Computed values

* antipolar orthorhombic (Pbca) HfO2, clamped to the polar phase's (011) plane at -2% biaxial strain, in its own lowest orientation: HSE06 on r²SCAN+rVV10 geometries (remark: not checked against measurements) computed band gap 6.1 eV
* wurtzite Al0.75Sc0.25N with Si on 4.17% of the cation sites and C on 4.17% of the anion sites, stress-free, one quasi-random Al34Sc12Si2C2N46 cell: HSE (remark: this method missed its lab check) computed band gap (counting any defect levels) 4.2 eV